[harmonic transition-state theory on optB88-vdW//rev-vdW-DF2] the reaction CH3CCH* → CH2CCH* + H* on Rh(100) (remark: the same calculation in rev-vdW-DF2 missed its lab check on barriers): log10 of the forward rate constant in s⁻¹ at 200 °C = 6.9, log10 of the forward rate constant in s⁻¹ at 300 °C = 7.8, log10 of the forward rate constant in s⁻¹ at 400 °C = 8.5, 300 °C reverse rate constant per site at unit coverages, log10(k/s⁻¹) = 7.9, log10 of the reactive sticking coefficient at 300 °C = 0.0
[harmonic transition-state theory on r2SCAN+rVV10//rev-vdW-DF2] Ir(CH₂CHCH₂)₂* + O* → Ir(CH₂CHCH₂)* + CH₂CH(CH₂)O* step on the (100) surface of Ir (remark: the same calculation in rev-vdW-DF2 missed its lab check on barriers; only an estimate, as no saddle converged): log10 of the forward rate coefficient in s⁻¹ per surface site at 200 °C, for unit coverages of the reactants = -18.8, log10 of the forward rate coefficient in s⁻¹ per surface site at 300 °C, for unit coverages of the reactants = -13.0, log10 of the forward rate coefficient in s⁻¹ per surface site at 400 °C, for unit coverages of the reactants = -8.9, 300 °C reverse rate constant per site at unit coverages, log10(k/s⁻¹) = -11.7